Task: estimate the r²SCAN ΔSCF on r²SCAN+rVV10 geometries result for a surface Hf atom (bonded to 7 O, and to O of the adsorbate; 2.3 Å below the adsorbate-free surface's top heavy atom) beside adsorbed atomic O on hydroxylated m-HfO₂(1̄11) surface with terminal OH, bridging OH and H₂O coverages of 2.3, 2.3 and 2.3 nm⁻² (surface coverage 0.76 nm⁻²) (remark: its lab check passed, but had no case like this; less sure for a transition metal in a compound).
Answer: Hf 4f7/2 core-level shift with respect to the substrate line 0.28 eV, Hf 4f7/2 BE shift from the substrate line (initial-state part only) 0.18 eV and core-hole screening contribution to the Hf 4f7/2 BE shift relative to the substrate signal 0.10 eV

Q: What does r²SCAN ΔSCF on r²SCAN+rVV10 geometries give for a Hf atom (in a molecule with no bond to the surface; bonded to 4 N) of intact adsorbed Hf(NEtMe)4 on β-Si₃N₄(0001) (6.0 NH₂/nm², 6.0 NH/nm²) (surface coverage 0.67 nm⁻²) (remark: not checked against measurements; less sure for a transition metal in a compound)?
A: The Hf 4f7/2 core-level shift (CLS) referenced to Hf coordinated by 4 N in the free Hf(NEtMe)4 molecule is -0.47 eV, the ΔBE_initial(Hf 4f7/2) vs. Hf bonded to 4 N in gaseous Hf(NEtMe)4 is 0.25 eV and the final-state effect on the Hf 4f7/2 core-level binding-energy shift relative to Hf bonded to 4 N in gas-phase tetrakis(ethylmethylamido)hafnium (TEMAH) is -0.72 eV.

Task: estimate the PBEsol ΔSCF on r²SCAN+rVV10 geometries result for a Hf atom (in C12H28HfO4; bonded to 4 O, and to O of the surface) of reacted Hf(OiPr)4 (split into C9H21HfO3 (on O) and C3H7O (on Si)) on a-SiO₂ with CH₃ bonded to surface Si at 4.1 groups/nm² (surface coverage 0.34 nm⁻²) (remark: not checked against measurements; one small patch, and a learned potential made the glass; other products may be lower; less sure for a transition metal in a compound).
Answer: core-level Hf 4f7/2 binding-energy shift (relative to Hf bonded to 4 O in gaseous Hf(OiPr)4) 0.00 eV